DFT results

At the r2SCAN+rVV10 level, a C atom (in C7H11NZr; bonded to H, 2 C and Zr; one of 5 alike) of the adsorbed product of the step O-H* + O-Zr(C5H5)(NMe2)2* → (O)2Zr(C5H5)(NMe2)* + HNMe2 (earlier: ZrCp(NMe2)3 binds at O-H and loses NMe2 as HNMe2) on hydroxylated monoclinic ZrO2(-111) surface (4.5 bridging OH/nm²) (areal coverage of 0.75 per square nanometer) (remark: the product may have lower forms) shows a d(C–H) of 1.08 Å, a C-C bond length (min) of 1.41 Å, a max. C-C bond distance of 1.42 Å, a d(C–Zr) of 2.54 Å and a height above the topmost non-hydrogen atom of the adsorbate-free surface of 2.5 Å.
According to r2SCAN+rVV10, a C atom (in a molecule with no bond to the surface; bonded to H and 2 C) of intact adsorbed hexafluoroacetylacetone (enol) on amorphous Si3N4 with 4.3 NH2 and 4.3 NH per nm² (coverage 0.86 per nm²) (remark: one small patch, and a learned potential made the glass; the surface is metastable, as it has a lower form; at best metastable, as a reacted form is lower) has a d(C–H) of 1.08 Å, a C-C bond length (min) of 1.36 Å, a max. C-C bond distance of 1.43 Å and a height above the topmost non-hydrogen atom of the adsorbate-free surface of 1.0 Å.
At the r2SCAN+rVV10 level, a C atom (bonded to 3 H and Si; one of 3 alike) of intact adsorbed SiMe3(NMe2) on bare, unpassivated amorphous Al2O3 (areal coverage of 0.90 per square nanometer) (remark: one small patch, and a learned potential made the glass; at best metastable, as a reacted form is lower) shows a d(C–H) of 1.09 Å, a d(C–Si) of 1.86 Å and a height above the topmost non-hydrogen atom of the adsorbate-free surface of 2.5 Å.
According to r2SCAN+rVV10, a C atom (bonded to 2 H, C and S) of intact adsorbed EtSH on clean Cu2O(111) slab (areal coverage of 0.81 per square nanometer) (remark: another termination may be more stable; the surface is metastable, as it has a lower form) has a d(C–H) of 1.09 Å, an interatomic distance between bonded C atoms of 1.52 Å, a d(C–S) of 1.84 Å and a height above the topmost non-hydrogen atom of the adsorbate-free surface of 2.6 Å.